Task: estimate the r2SCAN result for monoclinic La4Al2O9 (P21/c).
Answer: wavenumber ν̃ of the most intense IR line 751 cm-1, maximum IR mode intensity 1139 km/mol, sum of IR intensities 11943 km/mol and frequency of the highest polar LO mode 888 cm-1

Task: estimate the r2SCAN result for YBiO3 (Pnma) (at 600 K).
Answer: cubic anharmonic force as a percentage of the harmonic force at classical thermal displacements 24, 100 × τ_4ph⁻¹/τ_total⁻¹ for heat-carrying modes 13 and coherence contribution to lattice thermal conductivity in percent 20